Computed values

compound, case, functional, remark, quadrupole coupling C_Q of ²H [MHz], field-gradient asymmetry η
a-InGaZnO4, "H atom (neighbours Zn at 1.71 Å (which has 3 O), In at 1.82 Å (4 O); nearest O at 2.59 and 2.68 Å) at an O vacancy holding two H (charge 0; as two H on metals; the missing O was bonded to 2 In, 1 Ga and 1 Zn; nearest metals In at 2.1 Å, Zn at 2.2 Å, Ga at 2.3 Å, In at 2.6 Å and Zn at 3.0 Å)", r²SCAN, "such values missed their lab check, which had only other elements; a learned potential made the glass", 0.071, 0.26